Within r2SCAN, a neutral Ta vacancy defect in Ti2TaC2N [P-3m1] (24-atom supercell, elemental reference states) is found to have a formation energy of 5.44 eV.
Within r2SCAN, a neutral P vacancy defect in SrInP [P3m1] (27-atom supercell, elemental reference states) (remark: doubtful) is found to have a formation energy of 2.82 eV.
Within HSE06, a neutral Hf vacancy in HfPtGe [P31m] (27-atom cell, from the pure elements) (remark: doubtful: it includes the strain energy of another functional's geometry) is found to have a formation energy of 2.67 eV.
Within r2SCAN, a neutral Ni vacancy defect in Ni2SnSb [P-6m2] (32-atom supercell, elemental reference states) is found to have a formation energy of 0.90 eV.
Within HSE06, a neutral Au vacancy defect (next to 5 In and 3 Sn) in Au4In4Sn3Sb [P1] (36-atom supercell, elemental reference states) (remark: doubtful: it includes the strain energy of another functional's geometry) is found to have a formation energy of 1.00 eV.
Within r²SCAN+D3(BJ)-ATM, a neutral Hg vacancy defect in pyrochlore mercury pyroantimonate (44-atom supercell, elemental reference states) (remark: doubtful: a missing or small moment may come from starting with too little spin, or none) is found to have a formation energy of 4.22 eV.
Within PET-OMat-S (machine-learned potential), the neutral Se self-interstitial in NaCrSe2 [P-3m1] (36-atom supercell, elemental reference states) is found to have a formation energy of 1.75 eV.
A neutral Sn-on-Y antisite defect in YPd2Sn [P63/mmc] (32-atom supercell, elemental reference states) was studied in r²SCAN+SOC (remark: doubtful: it includes the strain energy of another functional's geometry), where its formation energy equals 2.13 eV.
Within PET-OMat-S (machine-learned potential), a neutral Au vacancy in La2AuCu2 [P4/mbm] (30-atom cell, from the pure elements) is found to have a formation energy of 2.13 eV.
Within optB88-vdW, neutral F in an interstitial position in SrCu3O4 [Pm-3n] (32-atom supercell, elemental reference states) (remark: doubtful: it includes the strain energy of another functional's geometry) is found to have a formation energy of -0.32 eV.
Within HSE06, a neutral In-on-Al antisite defect in CuInAl4O8 [F-43m] (56-atom supercell, elemental reference states) (remark: doubtful: it includes the strain energy of another functional's geometry) is found to have a formation energy of 4.60 eV.
A neutral Ca vacancy defect in Ca2Pt4GaSn3 [P-4m2] (30-atom supercell, elemental reference states) was studied in HSE06 (remark: doubtful: it includes the strain energy of another functional's geometry), where its formation energy equals 3.29 eV.
Within rVV10, the neutral Se self-interstitial in elemental selenium [P212121] (32-atom supercell, elemental reference states) is found to have a formation energy of 0.24 eV.
Within PET-OMat-S (machine-learned potential), a neutral Au vacancy defect in BaPtAuAs2 [P4/nmm] (30-atom supercell, elemental reference states) is found to have a formation energy of 0.18 eV.
Within HSE06, a neutral Y-on-Ag antisite defect in CaY2Ag6 [P6/mmm] (27-atom supercell, elemental reference states) (remark: doubtful: it includes the strain energy of another functional's geometry) is found to have a formation energy of 1.09 eV.
A neutral N-on-C antisite defect in Ti4CrCN4 [R-3m] (40-atom supercell, elemental reference states) was studied in MACE-MPA-0 (machine-learned potential), where its formation energy equals -1.76 eV.